Calculated properties

Calculations on cleavage of Si2H6* to 2 SiH3* on Ni/Si-terminated NiSi(111) at 1.7 CH2CHCH2 nm⁻² precoverage (simulation cell of 1.16 nm² in the surface plane) with optB88-vdW//rev-vdW-DF2 (remark: not checked against measurements; an adsorbed state may be short-lived; it may split as it lands) yield a reaction energy E_rxn, non-interacting separate adsorbates of -1.35 eV.
With r2SCAN molecular dynamics, we obtain for one impact of a neutral 25 eV Ar atom on initially bare TiN(100), after adding 8.4 O per nm² (incident along the normal, on a line that passes 1.91 Å from O 0.2 Å above the top and 0.89 Å from N 2.0 Å below the top, slab at 0 K, depths below the host's highest atom, negative above it) (remark: one trajectory, not a mean) an E_kin,proj(t = 1.2 fs) of 25.02 eV, an E_kin,proj(t = 7.1 fs) of 24.95 eV, an E_kin,proj(t = 13 fs) of 24.56 eV, an E_kin,proj(t = 19 fs) of 23.58 eV, an E_kin,proj(t = 25 fs) of 22.59 eV and an E_kin,proj(t = 31.2 fs) of 19.66 eV.
Calculations on the reaction O-SiHCl2* + H2O2 → O-SiCl2(OH)* + H2O (oxidant's insertion; following O-H* + SiHCl3 → O-SiHCl2* + HCl; the grafted Si is bonded to one O of the surface) on low-cristobalite SiO2(101) carrying 4.9 single (Q³) SiOH groups per 100 Å² (periodic cell with a 1.63 nm² cross section) with transition-state theory on r2SCAN+rVV10 (remark: not checked against measurements; a lower path may exist) yield a base-10 logarithm of the forward reaction rate (s⁻¹ per vacant site) for the gaseous reactant at 1 Torr and 100 °C of -0.1, a base-10 logarithm of the forward reaction rate (s⁻¹ per vacant site) for the gaseous reactant at 1 Torr and 200 °C of 0.1, a base-10 logarithm of the forward reaction rate (s⁻¹ per vacant site) for the gaseous reactant at 1 Torr and 300 °C of 0.2, a base-10 logarithm of the forward reaction rate (s⁻¹ per vacant site) for the gaseous reactant at 1 Torr and 400 °C of 0.3, a base-10 logarithm of the forward reaction rate constant (s⁻¹) from the adsorbed complex at 100 °C of 2.2 and a base-10 logarithm of the forward reaction rate constant (s⁻¹) from the adsorbed complex at 200 °C of 4.2.
With r2SCAN meta-GGA, we obtain for a Zn atom (with a share of the trapped electrons; neighbours O at 2.01, 2.04 and 2.04 Å; nearest metal Zn at 2.45 Å; 1.74 Å from the defect) at an O vacancy holding one H (charge -1; as H on metal; the missing O was bonded to 4 Zn; nearest metals Zn at 1.7 Å, Zn at 1.7 Å, Zn at 1.9 Å, Zn at 2.3 Å and Zn at 3.2 Å) in amorphous In-Zn oxide (In:Zn = 1:2) (remark: not checked against measurements; a learned potential made the glass; it may ionize in a larger cell; metals trap two of the electrons, and in HSE06 such forms are almost never as stable as charge +1; without the cell's charged background, about 0.2 eV higher per unit of positive charge; with the core hole its sign may differ) an initial-state zinc 1s core-electron binding energy minus its mean value in the film without defects of 0.78 eV and a change in the atom's initial-state Zn 1s binding energy on introducing the defect of 0.69 eV.